| formula | space group | system | theory | remark | result |
|---|---|---|---|---|---|
| Na4CdAs2 (sodium cadmium arsenide) | No. 166 | - | optB88-vdW | - | harmonic mean of the directional hole effective masses 0.646 m_e |
| LiAgAlInS4 | No. 82 | - | mBJ | - | harmonic mean of the directional hole effective masses 2.105 m_e |
| In2Ge2O7 | No. 12 | under 9 GPa pressure | DFT (PBEsol) | - | harmonic mean of the directional hole effective masses 1.709 m_e; VRH shear modulus G 48.88 GPa; Hill Young's modulus E_H 132.9 GPa; polycrystalline Poisson's ratio ν (Hill average) 0.360; v_L (polycrystal) 6.094 km s⁻¹ |
| Ba4Si2N4Br2ICl | No. 1 | - | r2SCAN meta-GGA | - | harmonic mean of the directional hole effective masses 3.175 m_e |
| Lu2Si2O7 | Fd-3m | - | optPBE-vdW | - | harmonic mean of the directional hole effective masses 1.354 m_e |
| CH8N4O4S | No. 2 | under 1.5 GPa pressure | r²SCAN+D3(BJ) | doubtful | harmonic mean of the directional hole effective masses 5.096 m_e |
| BeZnTe2 (beryllium zinc telluride) | No. 33 | - | DFT (PBEsol) | - | harmonic mean of the directional hole effective masses 0.317 m_e |
| Ga2Al2BAs5 | No. 160 | - | mBEEF | - | harmonic mean of the directional hole effective masses 0.170 m_e |
| Pb5ZnSeTe5 | No. 156 | - | r2SCAN meta-GGA | - | harmonic mean of the directional hole effective masses 1.286 m_e |
| C3H6Cl6Si3 | No. 2 | under 0.5 GPa pressure | r²SCAN+D3(BJ)-ATM | - | harmonic mean of the directional hole effective masses 2.754 m_e |
| KAg3ZrSe2S2 | No. 35 | - | AM05 | - | harmonic mean of the directional hole effective masses 0.840 m_e |
| Ca2SF2 | P-3m1 | - | HSE06 hybrid DFT | doubtful | harmonic mean of the directional hole effective masses 1.103 m_e |
| NaLi2Ba3SbBi2 | Ima2 | - | DFT (PBEsol) | - | harmonic mean of the directional hole effective masses 0.174 m_e; ΔE vs. Amm2 order 3.766 meV atom⁻¹ |
| Mg3HgSe4 (magnesium mercury selenide) | No. 25 | lattice parameters set to Cd3HgSe4 values | r2SCAN meta-GGA | doubtful | harmonic mean of the directional hole effective masses 0.776 m_e |
| Fr3NaBrCl3 | No. 38 | - | mBEEF | doubtful | harmonic mean of the directional hole effective masses 1.778 m_e |
| Kr | Fm-3m | at 2 GPa | r2SCAN meta-GGA | doubtful | harmonic mean of the directional hole effective masses 1.475 m_e |
| titanite-type CaGe2O5 | No. 15 | under 16 GPa pressure | GLLB-SC | - | harmonic mean of the directional hole effective masses 2.892 m_e |
| GaAl3P3As | No. 160 | lattice parameters set to GaAl3P3Sb values | DFT (PBEsol) | - | harmonic mean of the directional hole effective masses 0.257 m_e; VRH shear modulus G 44.11 GPa; Hill Young's modulus E_H 107.1 GPa; C11 127.7 GPa; C12 33.07 GPa |
| Y3CuO6 (yttrium copper oxide) | No. 2 | - | DFT (PBEsol) | doubtful | harmonic mean of the directional hole effective masses 1.365 m_e |
| fcc Ar | Fm-3m | +0.8% biaxial strain in the (111) plane | r²SCAN+D3(BJ) | doubtful | harmonic mean of the directional hole effective masses 2.941 m_e |
| LuBiK2F8 (lutetium bismuth potassium fluoride) | No. 123 | - | DFT (PBEsol) | - | harmonic mean of the directional hole effective masses 2.563 m_e |
| Ga2Al2As3Sb | P3m1 | - | MVS | - | harmonic mean of the directional hole effective masses 0.263 m_e |
| MgZn5O6 (magnesium zinc oxide) | No. 21 | (010) in-plane biaxial strain of +0.8% | r2SCAN meta-GGA | - | harmonic mean of the directional hole effective masses 0.694 m_e; elastic strain energy 0.463 meV atom⁻¹; direction-averaged in-plane stress σ_ip (positive for tension) 0.789 GPa |
| Cs2YbBrCl3 | No. 65 | - | r2SCAN meta-GGA | doubtful | harmonic mean of the directional hole effective masses 3.142 m_e |